Computed values

Within r²SCAN+rVV10, a ferroelectric Pca2_1 Hf0.5Zr0.5O2(111) film sandwiched between Ru(0001) electrodes under short-circuit conditions (6 cation planes thick, ordered alloy, hcp Ru strained to fit the film, abrupt single-domain model, polarization counted from cubic fluorite, with Y in place of all the outermost cations and 1/2 O removed for each outermost cation at its top interface, polarized toward the top interface, planes counted from the interface that the polarization points away from) (remark: not checked against measurements) is found to have a density of states at the Fermi level in cation plane 1 of 0.088 per eV per cation, a density of states at the Fermi level in cation plane 2 of 0.0052 per eV per cation, a density of states at the Fermi level in cation plane 3 of 0.00025 per eV per cation, a density of states at the Fermi level in cation plane 4 of 0.00017 per eV per cation, a density of states at the Fermi level in cation plane 5 of 0.0029 per eV per cation and a density of states at the Fermi level in cation plane 6 of 0.095 per eV per cation.